{"compound": "4H-CSi", "system": "Mo_Si defect, lowest-energy configuration for each charge state", "method": "DFT-r2SCAN", "remark": "not checked against measurements", "lowest principal value of the elastic dipole (positive if it expands the crystal) (charge +2, Fermi level at the valence band top) [eV]": 0.8, "middle principal value of the elastic dipole (positive if it expands the crystal) (charge +2, Fermi level at the valence band top) [eV]": 11.4, "highest principal value of the elastic dipole (positive if it expands the crystal) (charge +2, Fermi level at the valence band top) [eV]": 11.4}
{"compound": "monoclinic HfO2", "system": "V_Hf–W_Hf complex, lowest-energy configuration for each charge state", "method": "DFT-r2SCAN", "remark": "not checked against measurements", "lowest principal value of the elastic dipole (positive if it expands the crystal) (charge -2, Fermi level at the valence band top) [eV]": -5.0, "middle principal value of the elastic dipole (positive if it expands the crystal) (charge -2, Fermi level at the valence band top) [eV]": -3.3, "highest principal value of the elastic dipole (positive if it expands the crystal) (charge -2, Fermi level at the valence band top) [eV]": 7.6}